* CsPdPb4 (I4/mcm): r2SCAN net magnetic moment μ 0.0 μB/atom